First-principles data

BEEF-vdW predicts that trigonal Rh$_{3}$Zn$_{2}$Sb (space group P-3m1) (+3% uniaxial strain along [11-20]) (remark: doubtful) has a strain energy of 5.790 meV/atom.

MACE-MPA-0 (machine-learned potential) gives WMoNiAl (space group F-43m) (remark: without LO-TO splitting) a highest phonon wavenumber at q = 0 (without LO–TO splitting) of 238 cm⁻¹.

PBEsol predicts that monoclinic AgHg$_{2}$InSe$_{2}$S$_{2}$ (space group Cm) has a bulk elastic modulus of 49 GPa.

PBEsol predicts that orthorhombic Ge$_{2}$N$_{2}$O (space group Cmc2$_{1}$) (remark: without LO-TO splitting) has a highest phonon wavenumber at q = 0 (without LO–TO splitting) of 881 cm⁻¹.

PBEsol predicts that Ga2O3 (space group Pbcn) (remark: without LO-TO splitting) has a highest phonon wavenumber at q = 0 (without LO–TO splitting) of 708 cm⁻¹. Experimentally, Ga2O3 (β, C2/m) has a highest zone-centre phonon of 766.7 cm⁻¹ (298 K, Ag(10), highest Raman-active mode).

HSE06 gives Al2GaInN4 (space group C2/m, no. 12) (pressurized to 8 GPa) a unit-cell parameter a of 9.882 Å, a unit-cell parameter b of 2.961 Å, a c-axis lattice parameter of 5.161 Å, a crystal density of 6.576 g/cm3, an average distance from each atom to its closest neighbor of 2.033 Å and a minimum first-shell distance around N of 1.990 Å.

HSE06 predicts that rhombohedral InAl$_{3}$As$_{2}$Sb$_{2}$ (space group R3m) has an atomic volume of 27.4 Å³/atom.

PBEsol gives monoclinic CaRuCdH$_{6}$ (space group Cm) (on the lattice of BaRuCdH6) a lowest zone-centre optic mode frequency (negative when imaginary) of 98.58 cm⁻¹, an orientationally averaged electronic relative permittivity ε$_{r}$,∞ of 5.259 and a long-wavelength index of refraction (isotropic average) of 2.293.